Simulation summary

Task: estimate the HSE06+SOC result for electrons in cubic ordered In0.875Ga0.125P [#216].
Answer: max. power factor/τ (T = 300 K) 1.2 ×10¹⁰ W/(m K² s), max. power factor/τ (T = 600 K) 3.3 ×10¹⁰ W/(m K² s) and max. power factor/τ (T = 900 K) 7.0 ×10¹⁰ W/(m K² s)

Task: estimate the r²SCAN+rVV10 and r²SCAN result for tetragonal Al2InAg3Se6 [#82].
Answer: elastic stiffness constant C16 0.3 GPa

Task: estimate the r2SCAN result for tetragonal GaIr2Ta2Sb [#122].
Answer: phonon cutoff frequency 236 cm-1, frequency of the uppermost LO branch as q → 0 236 cm-1, average phonon frequency 158 cm-1, Debye temperature from the mean phonon frequency 304 K, widest phononic band gap 0 cm-1 and zero-point energy 29.4 meV/atom

Q: What does HSE06 give for garnet-type Y2Sr3Ge3O12?
A: The ion-clamped dielectric constant is 3.22, the index of refraction (n) is 1.79, the linear birefringence is 0.000, the reflectance R (hν < E_g) is 0.081 and the α_el is 28.6 Å³ per formula unit.

Task: estimate the r2SCAN result for orthorhombic Rb2MoO6Se [#62].
Answer: mean on-site force constant Φ_ii of Rb 37 N/m, mean on-site force constant Φ_ii of Mo 810 N/m, mean on-site force constant Φ_ii of Se 571 N/m and mean on-site force constant Φ_ii of O 241 N/m

Q: What does r2SCAN give for rhombohedral BaSnB2O6 [#148]?
A: The frequency ω of the strongest infrared-active mode is 1239 cm-1, the intensity of the strongest IR band is 5769 km/mol, the total infrared intensity is 8237 km/mol and the maximum polar LO phonon wavenumber is 1383 cm-1.

Q: What does r2SCAN give for orthorhombic barium orthogermanate [#62] (at a temperature of 600 K)?
A: The 50% thermal conductivity accumulation frequency is 36 cm-1 and the 90% thermal conductivity accumulation frequency is 174 cm-1.

Task: estimate the r2SCAN result for tetragonal rhodium dioxide [#136].
Answer: α_V/3 at 1000 K 5.6 ppm/°C and α_V/3 at 1300 K 5.5 ppm/°C

Task: estimate the r²SCAN+SOC result for holes in Ba2BiInS5 [Cmc21].
Answer: Seebeck coefficient at 600 K and a carrier concentration of 1e+18 cm⁻³ 655 uV/K, Seebeck coefficient at 600 K and a carrier concentration of 1e+19 cm⁻³ 457 uV/K, Seebeck coefficient at 600 K and a carrier concentration of 1e+20 cm⁻³ 262 uV/K and Seebeck coefficient at 600 K and a carrier concentration of 1e+21 cm⁻³ 83 uV/K

Q: What does r2SCAN give for α-Na2S2 [P-62m]?
A: The position of the strongest Raman peak is 459 cm-1, the area percentage of the strongest Raman peak is 69, the scattering efficiency of the most intense Raman band is 1300 ×10⁻⁹ per cm per sr, the total Raman scattering efficiency S is 1900 ×10⁻⁹ per cm per sr and the average electronic dielectric constant is 3.48.

Q: What does r2SCAN give for KHoBeF6 [P21/m]?
A: The mean on-site force constant Φ_ii of K is 34 N/m, the mean on-site force constant Φ_ii of Ho is 298 N/m, the mean on-site force constant Φ_ii of Be is 305 N/m and the mean on-site force constant Φ_ii of F is 133 N/m.

Q: What does r2SCAN give for orthorhombic Be2Zn2K2Si3O11 [#74]?
A: The formation energy per atom is -2.65 eV/atom.

Q: What does r2SCAN give for orthorhombic lithium aluminum selenide [#33] (at a temperature of 300 K)?
A: The 50% thermal conductivity accumulation frequency is 38 cm-1 and the 90% thermal conductivity accumulation frequency is 96 cm-1.

Q: What does r²SCAN+SOC give for tetragonal CrAg3O4Cl [#129] (remark: The undoped crystal's own electrons and holes change the coefficient by 10 μV/K or more up to 10¹⁸ per cm³ at 900 K, and the second set's often at heavier doping and lower temperature too. Those values hang on the gap, and on giving electrons and holes the same relaxation time. r2SCAN usually makes a gap too narrow. HSE06 gives these bands a gap of 2.25 eV)?
A: The undoped conductivity σ along lattice vector a divided by scattering time τ at 900 K is 0.0022 ×10¹⁸ per Ω m s and the intrinsic σ/τ along c at 900 K is 0.0097 ×10¹⁸ per Ω m s.

Q: What does r2SCAN give for WC-type zirconium monotelluride (at a temperature of 300 K)?
A: The median MFP of heat-carrying phonons is 51 nm, the thermal-conductivity-weighted median phonon group velocity is 2.5 km/s and the median relaxation time of heat-carrying phonons is 18 ps.

Q: What does r²SCAN+U give for rhombohedral VIn2ScO6 [#146] (at a temperature of 300 K)?
A: The median MFP of heat-carrying phonons is 43 nm, the thermal-conductivity-weighted median phonon group velocity is 3.3 km/s and the median relaxation time of heat-carrying phonons is 11 ps.